DFT results

HSE06 hybrid DFT gives F at an interstitial site next to Hf-site La (F_{i}–La_{Hf}) in monoclinic hafnium oxide in P21/c, No. 14 (remark: the host may rearrange around La_Hf–F_i(0)) a metastable transition level above valence band (0/-1) of 2.31 eV and a metastable transition level below conduction band (0/-1) of 3.38 eV.